DFT results

Calculations on a (100) slab of β-TiFeH (Pmma) (top layer H, then TiFe) with r2SCAN meta-GGA yield a work function of 4.56 eV.

Calculations on a (100) slab of tetragonal LaPt3Ga4 (P4/mmm) (top layer half a plane of Pt2Ga2, then LaPtGa2) with r2SCAN meta-GGA yield a work function of 4.36 eV.

With r2SCAN meta-GGA, we obtain for a (101) slab of tetragonal Er5Au2Bi (I4/mcm) (top layer half a plane of Er, then Er and Er) a work function of 2.99 eV.

Calculations on a (111) slab of CsCl-type DyMg (top layer half a plane of Mg, then Dy) with r2SCAN meta-GGA yield a work function of 3.05 eV.